At the DFT-LDA level, Zr<sub>2</sub>BC (space group Amm2, No. 38) shows a density of states within about 0.2 eV of the Fermi energy of 0.467 states/eV per atom and an average Fermi velocity of 3.942 10⁵ m/s.
At the TASK level, MnIr (space group Cmmm, No. 65) (remark: not the ground state) shows a density of states within about 0.2 eV of the Fermi energy of 0.817 states/eV per atom, an average Fermi velocity of 3.519 10⁵ m/s, a spin polarization around the Fermi energy of 50.81 % and a maximum spin magnetic moment on a single atom of 3.529 μ_B.